Calculated properties

According to ωB97X-D3(BJ), the transition structure for formation of WO(CH₃)F₃ and In(CH₃)₂F via gas-phase ligand exchange of WOF₄ with In(CH₃)₃ (singlet path, step 2 of 2) has a distance between the W and F atoms whose bond is broken in the reaction of 2.85 Å, a MBO(W–F) for the bond broken during the reaction of 0.11, a distance between the In and C atoms whose bond is broken in the reaction of 3.13 Å, a MBO(In–C) for the bond broken during the reaction of 0.09, a W-C bond distance (bond that forms during the reaction) of 2.14 Å and a bond order (Mayer) of the W–C bond formed on going from reactants to products of 1.01. At the ωB97X-D3(BJ) level, the transition structure for formation of WH₂(O)F₂ and BH₂F via gas-phase ligand exchange of WH(O)F₃ with BH₃ (singlet path, step 2 of 2) shows a distance between the W and F atoms whose bond is broken in the reaction of 2.67 Å, a MBO(W–F) for the bond broken during the reaction of 0.08, a distance between the B and H atoms whose bond is broken in the reaction of 2.77 Å, a MBO(B–H) for the bond broken during the reaction of 0.00, a W-H bond distance (bond that forms during the reaction) of 1.70 Å and a bond order (Mayer) of the W–H bond formed on going from reactants to products of 0.95.